DFT results

According to optB88-vdW//rev-vdW-DF2, O2 adsorbed on the (211) face of rhodium with an existing adlayer of 1.7 acac/nm² (1.78 nm² cell, acac: acetylacetonate) (remark: the same calculation in rev-vdW-DF2 missed its lab check on clean surfaces; an adsorbed state may be short-lived) has an Ead (negative = bound) of -2.30 eV.

At the HSE06 on r2SCAN geometries level, a Zn atom (neighbours O at 1.93, 1.99 and 1.99 Å; H at 1.66 Å; nearest metal Zn at 2.82 Å; 1.66 Å from the defect) at an O vacancy holding one H (charge -1; as H on metal; the missing O was bonded to 1 In and 3 Zn; nearest metals In at 1.5 Å, Zn at 1.8 Å, Zn at 1.9 Å, Zn at 2.2 Å and In at 3.3 Å) in amorphous In-Zn oxide (In:Zn = 1:3) (remark: such values missed their lab check; a learned potential made the glass; it may ionize in a larger cell; metals trap two of the electrons, and in HSE06 such forms are almost never as stable as charge +1; the sign means little, as η is near 1) shows a C_Q(⁶⁷Zn) of -19.9 MHz and an asymmetry ηQ of the quadrupole coupling tensor of 0.89.

At the DD-r2SCAN level, S on O's site next to W on Hf's site in monoclinic HfO2 (space group P21/c) (in its lowest form at each charge) (remark: the supercell may bias an open shell's anisotropy; not checked against measurements) shows a strain derivative of the defect formation energy, dE_f/dε, for biaxial tension in the (001) plane, q = +1, EF at the VBM of -99 meV/% and a formation energy change per unit tensile strain under [100] uniaxial stress, q = +1, EF at the valence band maximum of 12 meV/%.

At the PBEsol on HSE06 geometries level, N on Si's site next to Se on Si's site in diamond cubic Si (space group Fd-3m) (charge 0, spin 1/2, about C3v symmetry, nucleus: Se with 3 Si at 2.42 to 2.43 Å, part of the defect, 2.42 Å from the atom with the most spin) (remark: the cell is far too small for this state; sensitive to the k-mesh) shows an atomic spin population (Voronoi partitioning) of 0.026 electrons.